Relaxed structures from a DFT study of these cases:
- a 2-atom Re cluster on β-Si3N4(10-10) with 4.5 NH2 and 4.5 NH per nm²
- a single Re adatom on β-Si3N4(10-10) with 4.5 NH2 and 4.5 NH per nm²
- a 3-atom Re cluster on β-Si3N4(10-10) with 4.5 NH2 and 4.5 NH per nm²
- a 4-atom Re cluster on β-Si3N4(10-10) with 4.5 NH2 and 4.5 NH per nm²
- a 5-atom Re cluster on β-Si3N4(10-10) with 4.5 NH2 and 4.5 NH per nm²
- a 6-atom Re cluster on β-Si3N4(10-10) with 4.5 NH2 and 4.5 NH per nm²

They can include metastable forms and reference structures, such as a clean host or a free molecule. Learned potentials proposed many of the starting structures, and made any amorphous part.

A slab (H30N54Re3Si36, net moment 3 μB), relaxed in rev-vdW-DF2 with the first 48 atoms held:
123
Lattice="11.5584 0 0 -1.5723 11.451 0 0 0 27.6" pbc="T T F"
H 10.956 0.417 2
H 8.768 2.326 2
H 6.58 4.234 2
H 4.391 6.142 2
H 2.203 8.051 2
H 0.014 9.96 2
H 4.838 0.961 3.159
H 2.649 2.87 3.159
H 0.461 4.778 3.159
H 9.831 6.686 3.159
H 7.642 8.595 3.159
H 5.454 10.504 3.159
Si 10.872 0.317 3.477
Si 8.683 2.225 3.477
Si 6.495 4.134 3.477
Si 4.306 6.042 3.477
Si 2.118 7.951 3.477
Si -0.071 9.859 3.477
N 5.232 0.477 3.956
N 9.247 0.663 3.975
N 3.044 2.386 3.956
N 7.058 2.571 3.975
N 0.855 4.294 3.956
N 4.87 4.48 3.975
N 10.225 6.203 3.956
N 2.681 6.388 3.975
N 8.037 8.111 3.956
N 0.493 8.297 3.975
N 5.848 10.02 3.956
N 9.863 10.205 3.975
N 0.355 1.511 4.179
N 9.725 3.42 4.179
N 7.536 5.328 4.179
N 5.348 7.237 4.179
N 3.159 9.145 4.179
N 0.971 11.054 4.179
Si 1.998 1.186 4.629
Si -0.19 3.095 4.629
Si 9.18 5.004 4.629
Si 6.991 6.912 4.629
Si 4.803 8.82 4.629
Si 2.614 10.729 4.629
Si 6.138 1.516 4.997
Si 3.95 3.425 4.997
Si 1.761 5.333 4.997
Si -0.427 7.242 4.997
Si 8.943 9.15 4.997
Si 6.754 11.059 4.997
N 7.263 0.601 5.966
N 5.067 2.5 5.957
N 2.88 4.418 5.95
N 0.69 6.328 5.954
N 10.06 8.236 5.956
N 7.874 10.15 5.966
N 2.106 1.267 6.357
N -0.089 3.18 6.359
N 9.29 5.102 6.365
N 7.103 7.008 6.372
N 4.914 8.912 6.374
N 2.729 10.827 6.371
Si 3.249 0.384 7.332
Si 1.062 2.284 7.307
Si 10.433 4.204 7.321
Si 8.237 6.104 7.335
Si 6.052 8.013 7.34
Si 3.865 9.927 7.336
Si 7.404 0.757 7.704
Si 5.202 2.655 7.69
Si 3.017 4.55 7.682
Si 0.818 6.46 7.684
Si 10.197 8.374 7.688
Si 8.017 10.297 7.704
N 4.664 4.246 8.142
N 9.052 0.434 8.22
N 6.849 2.34 8.169
N 2.47 6.146 8.158
N 0.284 8.047 8.17
N 9.661 9.955 8.17
N 4.164 1.446 8.323
N 1.986 3.337 8.28
N -0.223 5.265 8.322
N 9.156 7.167 8.334
N 6.978 9.078 8.317
N 4.793 10.99 8.308
N 0.175 1.261 8.403
N 9.53 3.19 8.412
N 7.349 5.096 8.449
N 0.784 10.819 8.44
N 5.165 6.995 8.465
N 2.968 8.91 8.454
Si 10.12 1.639 8.881
Si 7.898 3.51 8.896
Si 5.705 5.394 8.91
Si 3.521 7.323 8.877
Si 1.314 9.238 8.889
Si -0.864 11.143 8.893
H 9.495 6.721 9.188
H 3.826 1.577 9.278
H 1.856 3.277 9.306
H 0.018 4.914 9.279
H 7.144 8.768 9.273
H 4.684 10.906 9.316
N 7.839 3.24 10.621
N 5.533 5.082 10.596
N 3.276 7.078 10.644
N 1.172 9.011 10.614
N -1.145 11.047 10.604
N 10.167 1.723 10.668
H 10.484 0.818 11.046
H 9.218 1.971 11.009
H 6.88 3.327 10.969
H 4.619 4.766 10.963
H 2.749 7.891 11.014
H 0.464 8.364 10.963
H -1.123 10.125 11.034
Re 1.981 5.266 11.129
H 0.933 0.279 11.182
H 8.408 3.91 11.152
H 4.154 6.964 11.157
H 1.252 9.823 11.223
Re 0.115 3.258 11.289
H 6.085 5.568 11.3
Re 2.142 3.332 12.155

A slab (H30N54Re3Si36, net moment 1 μB), relaxed in PBEsol with the first 48 atoms held:
123
Lattice="11.5584 0 0 -1.5723 11.451 0 0 0 27.6" pbc="T T F"
H 10.956 0.417 2
H 8.768 2.326 2
H 6.58 4.234 2
H 4.391 6.142 2
H 2.203 8.051 2
H 0.014 9.96 2
H 4.838 0.961 3.159
H 2.649 2.87 3.159
H 0.461 4.778 3.159
H 9.831 6.686 3.159
H 7.642 8.595 3.159
H 5.454 10.504 3.159
Si 10.872 0.317 3.477
Si 8.683 2.225 3.477
Si 6.495 4.134 3.477
Si 4.306 6.042 3.477
Si 2.118 7.951 3.477
Si -0.071 9.859 3.477
N 5.232 0.477 3.956
N 9.247 0.663 3.975
N 3.044 2.386 3.956
N 7.058 2.571 3.975
N 0.855 4.294 3.956
N 4.87 4.48 3.975
N 10.225 6.203 3.956
N 2.681 6.388 3.975
N 8.037 8.111 3.956
N 0.493 8.297 3.975
N 5.848 10.02 3.956
N 9.863 10.205 3.975
N 0.355 1.511 4.179
N 9.725 3.42 4.179
N 7.536 5.328 4.179
N 5.348 7.237 4.179
N 3.159 9.145 4.179
N 0.971 11.054 4.179
Si 1.998 1.186 4.629
Si -0.19 3.095 4.629
Si 9.18 5.004 4.629
Si 6.991 6.912 4.629
Si 4.803 8.82 4.629
Si 2.614 10.729 4.629
Si 6.138 1.516 4.997
Si 3.95 3.425 4.997
Si 1.761 5.333 4.997
Si -0.427 7.242 4.997
Si 8.943 9.15 4.997
Si 6.754 11.059 4.997
N 7.882 10.151 5.943
N 7.259 0.595 5.953
N 5.056 2.504 5.96
N 2.881 4.418 5.96
N 0.688 6.333 5.958
N 10.064 8.235 5.96
N 2.708 10.83 6.345
N 2.094 1.268 6.365
N -0.087 3.172 6.367
N 9.299 5.088 6.366
N 7.132 7.025 6.368
N 4.954 8.938 6.353
Si 3.227 0.366 7.319
Si 1.025 2.253 7.332
Si 10.398 4.152 7.335
Si 8.226 6.067 7.324
Si 6.04 7.998 7.315
Si 3.83 9.891 7.264
Si 7.357 0.723 7.694
Si 5.185 2.629 7.698
Si 3.003 4.524 7.7
Si 0.801 6.438 7.695
Si 10.187 8.357 7.694
Si 8.034 10.284 7.66
N 6.824 2.296 8.134
N 8.993 0.355 8.184
N 4.638 4.197 8.226
N 2.434 6.096 8.172
N 0.243 8.011 8.238
N 2.874 8.819 8.219
N 9.648 9.938 8.156
N 4.149 1.409 8.321
N 1.939 3.325 8.327
N -0.262 5.239 8.329
N 5.121 6.938 8.315
N 9.099 7.172 8.336
N 4.749 10.921 8.287
N 0.128 1.241 8.432
N 9.506 3.131 8.428
N 7.33 5.041 8.393
N 7 9.049 8.374
N 0.754 10.794 8.405
Si 3.507 7.317 8.784
Si 10.041 1.554 8.946
Si 7.852 3.462 8.897
Si 5.7 5.409 8.901
H 7.645 8.396 8.87
Si 1.325 9.232 8.851
Si -0.882 11.117 8.905
H 2.255 2.901 9.2
H 0.099 4.781 9.169
H 9.435 6.739 9.199
H 4.304 1.091 9.286
H 4.271 11.076 9.268
Re 5.982 10.134 10.022
N 9.819 1.242 10.59
N 7.471 3.279 10.565
N 5.534 5.551 10.617
N 3.338 7.269 10.55
N 1.507 9.208 10.631
N -0.929 10.811 10.609
H 9.024 0.596 10.847
H 7.349 2.291 10.833
H 4.069 6.59 10.89
H 2.429 6.884 10.864
H 9.695 10.518 10.925
H 5.982 6.406 11.004
Re 3.839 9.306 10.984
H 0.83 9.918 10.976
H 5.875 4.722 11.118
H 1.159 8.332 11.052
H 0.897 0.17 11.181
H 8.061 3.747 11.255
H 10.145 1.827 11.354
Re 5.794 9.317 12.08

A slab (H30N54Re3Si36, net moment 1 μB), relaxed in rev-vdW-DF2 with the first 48 atoms held:
123
Lattice="11.5584 0 0 -1.5723 11.451 0 0 0 27.6" pbc="T T F"
H 10.956 0.417 2
H 8.768 2.326 2
H 6.58 4.234 2
H 4.391 6.142 2
H 2.203 8.051 2
H 0.014 9.96 2
H 4.838 0.961 3.159
H 2.649 2.87 3.159
H 0.461 4.778 3.159
H 9.831 6.686 3.159
H 7.642 8.595 3.159
H 5.454 10.504 3.159
Si 10.872 0.317 3.477
Si 8.683 2.225 3.477
Si 6.495 4.134 3.477
Si 4.306 6.042 3.477
Si 2.118 7.951 3.477
Si -0.071 9.859 3.477
N 5.232 0.477 3.956
N 9.247 0.663 3.975
N 3.044 2.386 3.956
N 7.058 2.571 3.975
N 0.855 4.294 3.956
N 4.87 4.48 3.975
N 10.225 6.203 3.956
N 2.681 6.388 3.975
N 8.037 8.111 3.956
N 0.493 8.297 3.975
N 5.848 10.02 3.956
N 9.863 10.205 3.975
N 0.355 1.511 4.179
N 9.725 3.42 4.179
N 7.536 5.328 4.179
N 5.348 7.237 4.179
N 3.159 9.145 4.179
N 0.971 11.054 4.179
Si 1.998 1.186 4.629
Si -0.19 3.095 4.629
Si 9.18 5.004 4.629
Si 6.991 6.912 4.629
Si 4.803 8.82 4.629
Si 2.614 10.729 4.629
Si 6.138 1.516 4.997
Si 3.95 3.425 4.997
Si 1.761 5.333 4.997
Si -0.427 7.242 4.997
Si 8.943 9.15 4.997
Si 6.754 11.059 4.997
N 7.879 10.148 5.945
N 7.257 0.592 5.952
N 5.059 2.504 5.963
N 2.879 4.413 5.963
N 0.686 6.329 5.963
N 10.063 8.233 5.965
N 2.085 1.265 6.369
N -0.095 3.17 6.37
N 9.289 5.085 6.368
N 7.122 7.022 6.373
N 4.95 8.946 6.364
N 2.704 10.831 6.354
Si 3.222 0.371 7.331
Si 1.025 2.259 7.341
Si 10.398 4.157 7.341
Si 8.225 6.071 7.334
Si 6.039 8.004 7.325
Si 3.83 9.903 7.285
Si 7.378 0.739 7.686
Si 5.197 2.642 7.702
Si 3.013 4.535 7.705
Si 0.811 6.45 7.7
Si 10.196 8.367 7.701
Si 8.041 10.302 7.66
N 6.84 2.308 8.139
N 9.014 0.385 8.166
N 4.653 4.213 8.226
N 2.449 6.113 8.166
N 0.256 8.027 8.243
N 9.657 9.954 8.152
N 4.167 1.412 8.316
N 1.953 3.332 8.317
N -0.258 5.255 8.319
N 9.104 7.183 8.336
N 2.888 8.844 8.269
N 4.769 10.936 8.307
N 7.338 5.058 8.425
N 5.131 6.963 8.361
N 7 9.067 8.378
N 0.761 10.813 8.445
N 0.139 1.26 8.467
N 9.516 3.154 8.46
Si 3.508 7.327 8.816
Si 7.859 3.476 8.923
Si 5.704 5.421 8.931
H 7.633 8.424 8.892
Si 1.327 9.245 8.888
Si -0.884 11.128 8.933
Si 10.046 1.571 8.964
H 9.361 6.805 9.249
H 4.277 11.189 9.211
H 4.183 1.218 9.321
H 2.084 3.048 9.287
H -0.082 4.935 9.271
Re 5.97 10.036 10.123
N 9.8 1.262 10.609
N 7.468 3.288 10.591
N 5.513 5.526 10.647
N 3.299 7.238 10.582
N -0.979 10.799 10.63
N 1.479 9.192 10.673
H 9.044 0.594 10.886
H 7.368 2.309 10.886
H 4.003 6.549 10.933
H 2.377 6.863 10.868
H 9.658 10.458 10.931
H 0.852 9.925 11.038
H 5.947 6.369 11.073
H 1.085 8.329 11.081
Re 3.837 9.26 11.133
H 0.826 0.138 11.237
H 5.819 4.69 11.15
H 8.018 3.798 11.283
H 10.14 1.839 11.373
Re 5.839 9.191 12.182

A slab (H30N54Re4Si36, net moment 2 μB), relaxed in r2SCAN+rVV10 with the first 48 atoms held:
124
Lattice="11.5584 0 0 -1.5723 11.451 0 0 0 27.6" pbc="T T F"
H 10.956 0.417 2
H 8.768 2.326 2
H 6.58 4.234 2
H 4.391 6.142 2
H 2.203 8.051 2
H 0.014 9.96 2
H 4.838 0.961 3.159
H 2.649 2.87 3.159
H 0.461 4.778 3.159
H 9.831 6.686 3.159
H 7.642 8.595 3.159
H 5.454 10.504 3.159
Si 10.872 0.317 3.477
Si 8.683 2.225 3.477
Si 6.495 4.134 3.477
Si 4.306 6.042 3.477
Si 2.118 7.951 3.477
Si -0.071 9.859 3.477
N 5.232 0.477 3.956
N 9.247 0.663 3.975
N 3.044 2.386 3.956
N 7.058 2.571 3.975
N 0.855 4.294 3.956
N 4.87 4.48 3.975
N 10.225 6.203 3.956
N 2.681 6.388 3.975
N 8.037 8.111 3.956
N 0.493 8.297 3.975
N 5.848 10.02 3.956
N 9.863 10.205 3.975
N 0.355 1.511 4.179
N 9.725 3.42 4.179
N 7.536 5.328 4.179
N 5.348 7.237 4.179
N 3.159 9.145 4.179
N 0.971 11.054 4.179
Si 1.998 1.186 4.629
Si -0.19 3.095 4.629
Si 9.18 5.004 4.629
Si 6.991 6.912 4.629
Si 4.803 8.82 4.629
Si 2.614 10.729 4.629
Si 6.138 1.516 4.997
Si 3.95 3.425 4.997
Si 1.761 5.333 4.997
Si -0.427 7.242 4.997
Si 8.943 9.15 4.997
Si 6.754 11.059 4.997
N 7.255 0.595 5.947
N 5.071 2.509 5.945
N 2.882 4.419 5.945
N 0.688 6.323 5.947
N 10.06 8.238 5.953
N 7.877 10.141 5.952
N 2.09 1.264 6.35
N -0.091 3.182 6.353
N 9.298 5.101 6.359
N 7.108 7.016 6.36
N 4.913 8.927 6.359
N 2.714 10.814 6.352
Si 3.239 0.373 7.298
Si 1.049 2.283 7.298
Si 10.424 4.189 7.313
Si 8.24 6.103 7.309
Si 6.046 8.018 7.309
Si 3.852 9.921 7.314
Si 7.375 0.734 7.673
Si 5.187 2.633 7.674
Si 2.999 4.542 7.673
Si 0.819 6.451 7.673
Si 10.196 8.376 7.68
Si 8.007 10.287 7.679
N 9.018 0.414 8.139
N 2.462 6.126 8.149
N 0.278 8.034 8.143
N 6.831 2.316 8.151
N 4.649 4.224 8.151
N 9.653 9.963 8.18
N 4.149 1.431 8.263
N 1.961 3.34 8.263
N -0.221 5.249 8.302
N 9.156 7.165 8.286
N 6.967 9.078 8.28
N 4.766 10.981 8.299
N 0.142 1.264 8.378
N 9.525 3.167 8.399
N 7.335 5.066 8.377
N 5.136 6.987 8.38
N 2.955 8.897 8.4
N 0.773 10.793 8.378
Si 10.069 1.584 8.845
Si 7.888 3.485 8.85
Si 5.702 5.417 8.8
Si 1.311 9.222 8.846
Si -0.842 11.168 8.826
Si 3.491 7.32 8.851
H 0.044 4.867 9.204
H 4.383 11.152 9.221
H 3.982 1.408 9.277
H 1.986 3.152 9.274
H 9.272 6.895 9.251
H 6.787 9.057 9.273
N 9.994 1.284 10.551
N 7.739 3.352 10.561
N 5.599 5.288 10.596
N 3.377 7.141 10.559
N 1.035 9.104 10.554
N -0.87 11.125 10.617
H 9.063 1.222 10.94
H 1.108 8.172 10.938
H -0.541 10.191 10.901
H 9.719 11.311 10.907
H 7.038 2.751 10.976
H 6.528 5.054 10.959
H 5.248 6.176 10.965
H 2.88 6.36 10.971
H 10.564 1.895 11.132
H 1.573 9.749 11.13
H 8.536 3.482 11.164
H 3.432 7.932 11.18
Re 4.256 3.756 11.487
Re 1.935 1.089 11.726
Re 4.167 1.492 11.802
Re 2.025 3.355 11.803

A slab (H30N54Re4Si36, net moment 2 μB), relaxed in r2SCAN+rVV10 with the first 48 atoms held:
124
Lattice="11.5584 0 0 -1.5723 11.451 0 0 0 27.6" pbc="T T F"
H 10.956 0.417 2
H 8.768 2.326 2
H 6.58 4.234 2
H 4.391 6.142 2
H 2.203 8.051 2
H 0.014 9.96 2
H 4.838 0.961 3.159
H 2.649 2.87 3.159
H 0.461 4.778 3.159
H 9.831 6.686 3.159
H 7.642 8.595 3.159
H 5.454 10.504 3.159
Si 10.872 0.317 3.477
Si 8.683 2.225 3.477
Si 6.495 4.134 3.477
Si 4.306 6.042 3.477
Si 2.118 7.951 3.477
Si -0.071 9.859 3.477
N 5.232 0.477 3.956
N 9.247 0.663 3.975
N 3.044 2.386 3.956
N 7.058 2.571 3.975
N 0.855 4.294 3.956
N 4.87 4.48 3.975
N 10.225 6.203 3.956
N 2.681 6.388 3.975
N 8.037 8.111 3.956
N 0.493 8.297 3.975
N 5.848 10.02 3.956
N 9.863 10.205 3.975
N 0.355 1.511 4.179
N 9.725 3.42 4.179
N 7.536 5.328 4.179
N 5.348 7.237 4.179
N 3.159 9.145 4.179
N 0.971 11.054 4.179
Si 1.998 1.186 4.629
Si -0.19 3.095 4.629
Si 9.18 5.004 4.629
Si 6.991 6.912 4.629
Si 4.803 8.82 4.629
Si 2.614 10.729 4.629
Si 6.138 1.516 4.997
Si 3.95 3.425 4.997
Si 1.761 5.333 4.997
Si -0.427 7.242 4.997
Si 8.943 9.15 4.997
Si 6.754 11.059 4.997
N 7.251 0.597 5.949
N 0.688 6.318 5.948
N 10.064 8.243 5.949
N 7.883 10.147 5.949
N 5.067 2.515 5.957
N 2.884 4.417 5.957
N 9.282 5.08 6.347
N 7.086 6.991 6.346
N 4.896 8.908 6.348
N 2.113 1.284 6.359
N -0.077 3.197 6.358
N 2.728 10.824 6.358
Si 3.241 0.37 7.309
Si 1.05 2.283 7.308
Si 10.417 4.188 7.313
Si 8.227 6.084 7.286
Si 6.031 8 7.287
Si 3.852 9.909 7.313
Si 7.377 0.721 7.677
Si 5.196 2.641 7.689
Si 3.007 4.556 7.688
Si 0.807 6.452 7.676
Si 10.176 8.334 7.679
Si 7.969 10.26 7.679
N 9.02 0.395 8.147
N 0.26 8.034 8.142
N 6.836 2.3 8.156
N 4.65 4.225 8.204
N 2.448 6.134 8.151
N 9.605 9.906 8.242
N 4.154 1.43 8.292
N 1.97 3.34 8.281
N -0.229 5.247 8.296
N 9.15 7.122 8.255
N 6.918 9.07 8.256
N 4.761 10.971 8.305
N 0.136 1.244 8.372
N 9.517 3.161 8.388
N 7.33 5.054 8.356
N 5.126 6.978 8.356
N 2.951 8.887 8.39
N 0.759 10.78 8.375
Si 7.876 3.49 8.848
Si 5.718 5.434 8.821
Si 3.501 7.308 8.85
Si -0.861 11.141 8.819
Si 10.049 1.586 8.851
Si 1.316 9.196 8.852
H 4.328 1.115 9.236
H -0.574 5.388 9.238
H 5.03 10.589 9.204
H 1.88 3.241 9.281
H 9.009 7.085 9.273
H 6.953 8.881 9.268
N 9.909 1.402 10.549
N 1.16 9 10.544
N 7.622 3.412 10.558
N 5.808 5.53 10.602
N 3.468 7.039 10.559
N -1.043 10.935 10.58
Re 9.063 9.265 10.872
H 0.11 0.305 11.015
H 9.452 0.596 10.969
H 7.698 2.486 10.955
H 6.169 4.64 10.966
H 4.878 5.757 10.972
H 2.539 7.026 10.957
H 0.383 8.495 10.966
H -0.175 10.666 11.036
H 8.191 4.057 11.105
Re 7.215 7.146 11.144
H 4.047 7.683 11.098
H 10.04 2.166 11.193
H 1.864 9.283 11.206
Re 9.279 7.355 12.07
Re 7.15 9.212 12.085

A slab (H30N54Re4Si36), relaxed in r2SCAN+rVV10 with the first 48 atoms held:
124
Lattice="11.5584 0 0 -1.5723 11.451 0 0 0 27.6" pbc="T T F"
H 10.956 0.417 2
H 8.768 2.326 2
H 6.58 4.234 2
H 4.391 6.142 2
H 2.203 8.051 2
H 0.014 9.96 2
H 4.838 0.961 3.159
H 2.649 2.87 3.159
H 0.461 4.778 3.159
H 9.831 6.686 3.159
H 7.642 8.595 3.159
H 5.454 10.504 3.159
Si 10.872 0.317 3.477
Si 8.683 2.225 3.477
Si 6.495 4.134 3.477
Si 4.306 6.042 3.477
Si 2.118 7.951 3.477
Si -0.071 9.859 3.477
N 5.232 0.477 3.956
N 9.247 0.663 3.975
N 3.044 2.386 3.956
N 7.058 2.571 3.975
N 0.855 4.294 3.956
N 4.87 4.48 3.975
N 10.225 6.203 3.956
N 2.681 6.388 3.975
N 8.037 8.111 3.956
N 0.493 8.297 3.975
N 5.848 10.02 3.956
N 9.863 10.205 3.975
N 0.355 1.511 4.179
N 9.725 3.42 4.179
N 7.536 5.328 4.179
N 5.348 7.237 4.179
N 3.159 9.145 4.179
N 0.971 11.054 4.179
Si 1.998 1.186 4.629
Si -0.19 3.095 4.629
Si 9.18 5.004 4.629
Si 6.991 6.912 4.629
Si 4.803 8.82 4.629
Si 2.614 10.729 4.629
Si 6.138 1.516 4.997
Si 3.95 3.425 4.997
Si 1.761 5.333 4.997
Si -0.427 7.242 4.997
Si 8.943 9.15 4.997
Si 6.754 11.059 4.997
N 7.253 0.591 5.946
N 5.067 2.494 5.931
N 2.87 4.411 5.919
N 0.683 6.316 5.936
N 10.065 8.234 5.951
N 7.874 10.14 5.955
N 2.143 1.332 6.369
N -0.065 3.227 6.362
N 9.264 5.11 6.36
N 7.067 6.993 6.357
N 4.89 8.881 6.369
N 2.734 10.839 6.365
Si 3.23 0.373 7.312
Si 1.05 2.291 7.31
Si 10.395 4.196 7.3
Si 8.173 6.081 7.33
Si 3.845 9.895 7.313
Si 5.998 7.939 7.351
Si 5.24 2.662 7.639
Si 3.029 4.608 7.618
Si 0.808 6.465 7.649
Si 7.397 0.722 7.668
Si 10.174 8.361 7.68
Si 7.992 10.252 7.688
N 4.649 4.226 8.012
N 6.865 2.307 8.114
N 2.449 6.158 8.077
N 9.019 0.381 8.173
N 0.258 8.019 8.157
N 9.635 9.932 8.184
N 0.125 1.26 8.332
N 4.141 1.467 8.344
N 1.981 3.384 8.338
N -0.201 5.225 8.305
N 9.146 7.136 8.29
N 6.933 9.048 8.288
N 4.733 11 8.296
N 9.493 3.169 8.355
N 7.292 5.103 8.439
N 2.939 8.889 8.4
N 0.749 10.79 8.351
N 5.137 6.946 8.486
Si 10.053 1.606 8.833
Si 7.851 3.544 8.818
Si 3.504 7.295 8.829
Si 1.292 9.224 8.841
H 1.295 3.876 8.918
Si -0.885 11.156 8.859
H 4.677 0.905 9.005
Si 5.6 5.26 9.188
H -0.682 5.498 9.152
H 8.815 7.253 9.238
H 4.942 10.667 9.228
H 6.889 8.91 9.289
Re 3.565 3.072 10.01
N 1.006 9.141 10.537
N 9.866 1.554 10.557
N 7.809 3.414 10.594
N 3.188 7.121 10.563
N -1.094 11.161 10.567
H 2.256 6.765 10.748
H 10.161 0.652 10.924
H 8.321 2.568 10.895
H 0.961 0.497 11
H 10.465 2.237 11.015
Re 5.728 3.599 11.032
H 8.277 4.218 11.01
H 0.807 8.273 11.004
H -0.748 10.311 10.994
H 3.299 7.988 11.085
H 1.452 9.801 11.158
Re 4.379 5.467 11.429
Re 3.36 3.487 12.162
N 5.032 6.962 12.57
H 4.501 7.801 12.777
H 5.707 6.818 13.306

A slab (H30N54Re4Si36, net moment 2 μB), relaxed in PBEsol with the first 48 atoms held:
124
Lattice="11.5584 0 0 -1.5723 11.451 0 0 0 27.6" pbc="T T F"
H 10.956 0.417 2
H 8.768 2.326 2
H 6.58 4.234 2
H 4.391 6.142 2
H 2.203 8.051 2
H 0.014 9.96 2
H 4.838 0.961 3.159
H 2.649 2.87 3.159
H 0.461 4.778 3.159
H 9.831 6.686 3.159
H 7.642 8.595 3.159
H 5.454 10.504 3.159
Si 10.872 0.317 3.477
Si 8.683 2.225 3.477
Si 6.495 4.134 3.477
Si 4.306 6.042 3.477
Si 2.118 7.951 3.477
Si -0.071 9.859 3.477
N 5.232 0.477 3.956
N 9.247 0.663 3.975
N 3.044 2.386 3.956
N 7.058 2.571 3.975
N 0.855 4.294 3.956
N 4.87 4.48 3.975
N 10.225 6.203 3.956
N 2.681 6.388 3.975
N 8.037 8.111 3.956
N 0.493 8.297 3.975
N 5.848 10.02 3.956
N 9.863 10.205 3.975
N 0.355 1.511 4.179
N 9.725 3.42 4.179
N 7.536 5.328 4.179
N 5.348 7.237 4.179
N 3.159 9.145 4.179
N 0.971 11.054 4.179
Si 1.998 1.186 4.629
Si -0.19 3.095 4.629
Si 9.18 5.004 4.629
Si 6.991 6.912 4.629
Si 4.803 8.82 4.629
Si 2.614 10.729 4.629
Si 6.138 1.516 4.997
Si 3.95 3.425 4.997
Si 1.761 5.333 4.997
Si -0.427 7.242 4.997
Si 8.943 9.15 4.997
Si 6.754 11.059 4.997
N 5.068 2.507 5.949
N 7.256 0.594 5.952
N 2.881 4.42 5.952
N 0.69 6.327 5.954
N 10.065 8.247 5.957
N 7.878 10.147 5.958
N 2.099 1.27 6.355
N -0.083 3.19 6.36
N 9.299 5.101 6.369
N 7.116 7.01 6.369
N 4.926 8.93 6.366
N 2.724 10.818 6.357
Si 3.255 0.386 7.309
Si 1.065 2.296 7.309
Si 10.43 4.194 7.328
Si 8.251 6.111 7.332
Si 6.062 8.026 7.322
Si 3.869 9.935 7.324
Si 7.391 0.747 7.681
Si 5.197 2.644 7.679
Si 3.012 4.553 7.683
Si 0.827 6.46 7.682
Si 10.199 8.384 7.691
Si 8.019 10.303 7.689
N 6.845 2.332 8.136
N 4.668 4.244 8.141
N 9.037 0.434 8.156
N 2.473 6.141 8.161
N 0.285 8.042 8.159
N 9.666 9.976 8.189
N 4.153 1.449 8.286
N 1.964 3.359 8.294
N -0.223 5.263 8.338
N 9.173 7.165 8.334
N 6.997 9.076 8.296
N 4.782 10.993 8.309
N 0.16 1.278 8.394
N 9.536 3.185 8.434
N 7.359 5.082 8.44
N 5.157 6.999 8.411
N 2.971 8.915 8.427
N 0.791 10.805 8.397
Si 5.715 5.417 8.832
Si -0.827 11.179 8.846
Si 10.089 1.6 8.882
Si 7.891 3.481 8.884
Si 3.508 7.334 8.866
Si 1.32 9.232 8.869
H 9.596 6.665 9.12
H 0.143 4.802 9.177
H 3.978 1.431 9.313
H 2.047 3.12 9.304
H 7.047 8.856 9.288
H 4.474 11.093 9.278
N 10.058 1.331 10.602
N 7.717 3.169 10.572
N 5.539 5.312 10.634
N 3.416 7.133 10.595
N 1.03 9.12 10.582
N -0.867 11.149 10.64
H 6.807 2.831 10.923
H 4.966 6.164 10.89
H -0.546 10.198 10.929
H 9.709 11.391 10.921
H 9.121 1.514 10.98
H 2.818 6.384 10.964
H 1.055 8.182 10.983
H 10.724 1.942 11.099
H 6.468 5.351 11.073
H 3.383 7.963 11.184
H 1.562 9.775 11.17
H 8.237 3.679 11.285
Re 2.009 1.108 11.645
Re 4.353 3.743 11.604
Re 4.242 1.478 11.796
Re 2.134 3.366 11.837
